DFT results

We ran DFT (r2SCAN) on migration of the Au interstitial in rutile SnO2 [P4_2/mnm] (path: the lowest for long-range travel along one line, charge +3) (remark: not checked against measurements) and found that its activation energy for migration under hydrostatic strain, volume change -1.5% is 0.797 eV, its activation energy for migration under hydrostatic strain, volume change +1.5% is 0.797 eV, its migration barrier E_m (ε_biaxial = -2%, (001) plane) is 0.867 eV, its migration barrier E_m (ε_biaxial = +2%, (001) plane) is 0.717 eV, its migration energy at -1% strain under uniaxial stress along [100], most favorable orientation is 0.836 eV and its migration energy at +1% strain under uniaxial stress along [100], most favorable orientation is 0.823 eV.
When V_Ca-mediated Mg_Ca diffusion in cubic CaF2 (path: the lowest for long-range travel, charge -2) is calculated with DFT (r2SCAN) (remark: not checked against measurements), the activation energy for migration under hydrostatic strain, volume change -1.5% is 1.814 eV, the activation energy for migration under hydrostatic strain, volume change +1.5% is 1.613 eV, the activation energy for migration in the most favorable orientation, (001) biaxial strain of -2% is 1.706 eV, the activation energy for migration in the most favorable orientation, (001) biaxial strain of +2% is 1.428 eV, the migration energy at -1% strain under uniaxial stress along [110], most favorable orientation is 1.639 eV and the migration energy at +1% strain under uniaxial stress along [110], most favorable orientation is 1.658 eV.